gaseous Sc(SiH3)3, name: tris(silyl)scandium by r²SCAN-D4//ωB97X-D3(BJ) (remark: not checked against measurements) => vertical IP 8.20 eV, AIE (cation rearranges) 6.16 eV, electron affinity (vertical) 1.80 eV, AEA 2.15 eV, first VDE of the corresponding monoanion 2.29 eV
gaseous GeCl3(StBu), name: (tert-butanethiolato)trichlorogermane by PBE0-D3(BJ)//ωB97X-D3(BJ) (remark: not checked against measurements) => vertical IP 9.34 eV, adiabatic IE 8.94 eV, electron affinity (vertical) 0.41 eV, AEA 1.60 eV, first VDE of the corresponding monoanion 3.16 eV
gaseous IF3, name: iodine trifluoride by B2GP-PLYP-D3(BJ)//ωB97X-D3(BJ) (remark: not checked against measurements) => vertical IP 11.21 eV, adiabatic IE 11.10 eV, electron affinity (vertical) 1.32 eV, AEA 2.70 eV, first VDE of the corresponding monoanion 3.87 eV
gaseous La(SiH3)Cl2, name: dichloro(silyl)lanthanum by PBE0-D3(BJ)//ωB97X-D3(BJ) (remark: not checked against measurements) => vertical IP 8.37 eV, adiabatic IE 7.53 eV, electron affinity (vertical) 1.44 eV, AEA 1.58 eV, first VDE of the corresponding monoanion 1.70 eV